DFT results

Crystal; Space group; System; Functional; Ionization potential [eV]
orthorhombic perovskite sodium iron trifluoride; -; (100) surface, 5.7 Å film; DFT-r2SCAN; 3.93
FrSeO2F; P21/m; (010) surface, 13.2 Å film; DFT-r2SCAN; 6.75
Na₂HgF₄; #12; (010) surface, 6.8 Å film; BEEF-vdW; 7.01
LaBiO₄; -; (001)-oriented film, about 10 Å thick (on the ordered crystal's own axes); DFT-PBEsol; 5.80